First-principles data

Compound & System & Functional & Remark & Initial-state W 4f binding-energy shift caused by the defect (one atom 3.9 Å from the defect's centre) [eV] & Initial-state O 1s binding-energy shift caused by the defect (one atom 3.9 Å from the defect's centre) [eV] & Initial-state W 4f binding-energy shift caused by the defect (mean over 2 atoms 4.0 Å from the defect's centre) [eV] & Initial-state Hf 4f binding-energy shift caused by the defect (one atom 4.0 Å from the defect's centre) [eV] & Initial-state O 1s binding-energy shift caused by the defect (one atom 4.3 Å from the defect's centre) [eV] \\
\hline
amorphous HfO$_{2}$/monolayer WS$_{2}$ stack & S vacancy (charge -1; spin moment 1 μB; 1.5 Å into the monolayer WS2 from the interface; nearest its centre are W at 2.4 Å, W at 2.4 Å and W at 2.4 Å) in a stack & PBEsol on HSE06+D3(BJ) geometries & atoms' shifts narrowly missed their lab check; one small model of the interface & -0.30 & -0.06 & -0.31 & -0.02 & -0.04 \\